Calculated properties

Within SG4, wurtzite InN (space group P6$_3$mc) is found to have a calculated E$_{LUMO}$ − E$_{HOMO}$ of 0.000 eV.
The neutral Sn self-interstitial (Sn$_{i}$) in orthorhombic AgCuIn$_2$S$_8$Sn$_2$ (space group Imm2) (28-atom host supercell) was studied in HSE, where its calculated E$_{LUMO}$ − E$_{HOMO}$ equals 0.000 eV.
Within WC, I substituting for Te (site 2 of 2) in Ge7S3Se2Te2 (space group P1) (1 in 4) is found to have a calculated E$_{LUMO}$ − E$_{HOMO}$ of 0.000 eV.
Cd substituting for In (site 6 of 6) in In6P2AsSb3 (space group Pmm2) (1 in 12) was studied in GGA-PBEsol, where its calculated E$_{LUMO}$ − E$_{HOMO}$ equals 0.000 eV.
Within AK13, Cu substituting for Ni in Ba3NiO4 (space group R-3c) (1 in 4) is found to have a calculated E$_{LUMO}$ − E$_{HOMO}$ of 0.000 eV.
A neutral Ga-site vacancy (V$_{Ga}$) in orthorhombic Br$_4$CsGa (space group Pnma) (24-atom host supercell) was studied in DD-RSH-CAM, where its calculated E$_{LUMO}$ − E$_{HOMO}$ equals 3.685 eV, its total spin magnetic moment of the cell equals 1 μ_B and its max. atomic spin moment m$_s$ equals 0.379 μ_B.
Within GGA-PBEsol, a neutral Se vacancy in a sheet of Pd5SnSe2 (32-atom cell) is found to have a calculated E$_{LUMO}$ − E$_{HOMO}$ of 0.000 eV.
Within optB88-vdW, orthorhombic ordered InP$_{0.5}$As$_{0.5}$ (space group Pmm2) is found to have a calculated E$_{LUMO}$ − E$_{HOMO}$ of 0.000 eV.
A neutral Mo vacancy (site 4 of 4) in Mo2S3Te (space group Pmm2) (24-atom cell) was studied in LDA (remark: doubtful: the moment doesn't fit the electron count, so bands are partly filled on this k-mesh), where its calculated E$_{LUMO}$ − E$_{HOMO}$ equals 0.000 eV.
An O substitutional on F (O$_{F}$) (2-fold site) in tetragonal CrF$_5$Rb$_2$ (space group P4/mmm) (1/20 substitution) was studied in HSE, where its calculated E$_{LUMO}$ − E$_{HOMO}$ equals 2.817 eV, its total spin magnetic moment of the cell equals 1 μ_B and its max. atomic spin moment m$_s$ equals 2.561 μ_B.
Within SG4, monoclinic Ag$_2$CdS$_3$SeSn (space group Cm) is found to have a calculated E$_{LUMO}$ − E$_{HOMO}$ of 0.064 eV.
Within r2SCANh, a Zn substitutional on Hg (Zn$_{Hg}$) (site 1 of 2) in tetragonal ordered HgSn$_{0.5}$Ge$_{0.5}$As$_2$ (space group I$\bar{4}$) (1/8 substitution) (remark: doubtful: the k-points may have missed a band edge, or a crossing of bands) is found to have a calculated E$_{LUMO}$ − E$_{HOMO}$ of 0.020 eV.
A neutral In-site vacancy (V$_{In}$) (site 4 of 4) in trigonal ordered InP$_{0.75}$As$_{0.25}$ (space group P3m1) (32-atom host supercell) was studied in LDA, where its calculated E$_{LUMO}$ − E$_{HOMO}$ equals 0.000 eV.
A Si substitutional on N (Si$_{N}$) (site 3 of 8) in monoclinic ordered In$_{0.5}$Al$_{0.5}$N (space group Pm) (1/16 substitution) was studied in DD-PBE0, where its calculated E$_{LUMO}$ − E$_{HOMO}$ equals 0.543 eV, its total spin magnetic moment of the cell equals 1 μ_B and its max. atomic spin moment m$_s$ equals 0.218 μ_B.
Pb substituting for Au in Rb2AgAuH6 (space group I4/mmm) (1 in 4) was studied in HSE, where its calculated E$_{LUMO}$ − E$_{HOMO}$ equals 0.000 eV.
Within r2SCAN+rVV10+SOC, Sn substituting for Sb (site 2 of 2) in GaAl3P2Sb2 (space group Cm) (1 in 12) is found to have a calculated E$_{LUMO}$ − E$_{HOMO}$ of 0.000 eV.
Within HISS, tetragonal PdS$_4$Zr$_2$ (space group I4$_1$/amd) is found to have a calculated E$_{LUMO}$ − E$_{HOMO}$ of 0.107 eV.
A neutral Na-on-Hg antisite (Na$_{Hg}$) in monoclinic HgNaSe (space group C2/m) (24-atom host supercell) was studied in DD-r2SCANH, where its calculated E$_{LUMO}$ − E$_{HOMO}$ equals 1.450 eV, its total spin magnetic moment of the cell equals 1 μ_B and its max. atomic spin moment m$_s$ equals 0.328 μ_B.
A vanadium substitutional on W (next to 6 S) in hexagonal ordered W$_{0.5}$Mo$_{0.5}$SSe (space group P$\bar{6}$m2) (1/6 substitution) was studied in vdW-DF-C09, where its calculated E$_{LUMO}$ − E$_{HOMO}$ equals 0.000 eV.
Within r²SCAN, an Au substitutional on Mg (Au$_{Mg}$) in cubic Ba$_2$MgMoO$_6$ (space group Fm$\bar{3}$m) (1/4 substitution) is found to have a calculated E$_{LUMO}$ − E$_{HOMO}$ of 0.000 eV.
A P substitutional on Te (P$_{Te}$) (next to 4 Hg) in tetragonal Hg$_2$Te$_3$Zn (space group I$\bar{4}$m2) (1/15 substitution) was studied in N12, where its calculated E$_{LUMO}$ − E$_{HOMO}$ equals 0.000 eV.
Within HSE, a neutral O-site vacancy (V$_{O}$) in haydeeite (Cl$_2$Cu$_3$H$_6$MgO$_6$) (36-atom host supercell) is found to have a calculated E$_{LUMO}$ − E$_{HOMO}$ of 1.843 eV, a total spin magnetic moment of the cell of 4 μ_B and a max. atomic spin moment m$_s$ of 0.769 μ_B.
Within mBEEF, triclinic ordered Cd$_{0.5}$Hg$_{0.5}$Se$_{0.5}$Te$_{0.5}$ (space group P1) is found to have a calculated E$_{LUMO}$ − E$_{HOMO}$ of 0.052 eV.
The neutral In self-interstitial (In$_{i}$) in trigonal ordered In$_{0.25}$Ga$_{0.75}$Te$_{0.75}$S$_{0.25}$ (space group P3m1) (32-atom host supercell) was studied in LDA, where its calculated E$_{LUMO}$ − E$_{HOMO}$ equals 0.000 eV.
Within HSE, a neutral Ga-site vacancy (V$_{Ga}$) (site 2 of 3) in orthorhombic As$_2$Ga$_5$In$_2$Sb$_5$ (space group Imm2) (28-atom host supercell) is found to have a calculated E$_{LUMO}$ − E$_{HOMO}$ of 0.000 eV.
A N substitutional on O (N$_{O}$) in cubic O$_6$OsRa$_2$Y (space group Fm$\bar{3}$m) (1/18 substitution) was studied in HSE (remark: not the ground state), where its calculated E$_{LUMO}$ − E$_{HOMO}$ equals 0.686 eV, its total spin magnetic moment of the cell equals 6 μ_B and its max. atomic spin moment m$_s$ equals 2.176 μ_B.
Within optPBE-vdW, S substituting for P (site 1 of 5) in Ga6Al2P5Sb3 (space group R3m) (6.67% S) is found to have a calculated E$_{LUMO}$ − E$_{HOMO}$ of 0.000 eV.
A Fe substitutional on In (Fe$_{In}$) (site 3 of 6) in monoclinic As$_2$In$_3$P (space group Pm) (16.7% Fe-doped) was studied in r²SCAN (remark: doubtful: the moment doesn't fit the electron count, so bands are partly filled on this k-mesh), where its calculated E$_{LUMO}$ − E$_{HOMO}$ equals 0.000 eV.
Within r²SCAN, Na substituting for V in zircon-type ScVO4 (space group I41/amd) (1 in 8) is found to have a calculated E$_{LUMO}$ − E$_{HOMO}$ of 1.100 eV.
A Bi substitutional on Te (Bi$_{Te}$) (next to 4 Hg) in monoclinic Hg$_4$Se$_3$Te$_3$Zn$_2$ (space group Pm) (1/6 substitution) was studied in GGA-PBEsol (remark: doubtful: the moment doesn't fit the electron count, so bands are partly filled on this k-mesh), where its calculated E$_{LUMO}$ − E$_{HOMO}$ equals 0.000 eV.
Within rev-vdW-DF2, a neutral P-on-As antisite (P$_{As}$) (site 3 of 4) in monoclinic ordered GaP$_{0.375}$As$_{0.5}$Sb$_{0.125}$ (space group Pm) (32-atom host supercell) is found to have a calculated E$_{LUMO}$ − E$_{HOMO}$ of 0.162 eV.
Within LDA, In5AlAs5Sb (space group P3m1) is found to have a calculated E$_{LUMO}$ − E$_{HOMO}$ of 0.000 eV.